DFT results

Within HSE06, the laurionite-type HPbOI(010) surface (d_slab = 10.4 Å) is found to have a distance between the film's outermost nuclei of 9.926 Å and a shortest distance between two atoms of 0.961 Å.
Within r2SCAN, the SrBe2PAs(100) surface (I4mm, no. 107) (d_slab = 7.4 Å) (remark: doubtful: the cells may differ in a second way, such as a distortion that only some of them made, so their differences needn't come from the stated change) is found to have a distance between the film's outermost nuclei of 8.209 Å.
the Rb2PdH2(100) surface (I4/mmm, no. 139) (d_slab = 10.6 Å) was studied in r2SCAN, where its distance between the film's outermost nuclei equals 8.553 Å and its shortest distance between two atoms equals 1.681 Å.
The (010) surface of Cr2Fe (Fmmm) (9.7 Å film) was studied in r2SCAN (remark: doubtful), where its distance between the film's outermost nuclei equals 7.979 Å.
Within HSE06, the BaMgBiH(11-20) surface (P3m1, no. 156) (d_slab = 4.8 Å) is found to have a distance between the film's outermost nuclei of 3.232 Å and a shortest distance between two atoms of 1.866 Å.
the LiPdH(110) surface (P4/mmm, no. 123) (d_slab = 9.7 Å) was studied in r2SCAN, where its distance between the film's outermost nuclei equals 8.323 Å and its shortest distance between two atoms equals 1.812 Å.
the HoAu2(001) surface (I4/mmm, no. 139) (d_slab = 9.0 Å) was studied in PBEsol, where its distance between the film's outermost nuclei equals 7.487 Å and its shortest distance between two atoms equals 2.959 Å.
Within r2SCAN, the (0001) surface of RhPd3As8 (R-3) (6.9 Å film) (remark: doubtful: the cells may differ in a second way, such as a distortion that only some of them made, so their differences needn't come from the stated change) is found to have a distance between the film's outermost nuclei of 6.227 Å and a shortest distance between two atoms of 2.433 Å.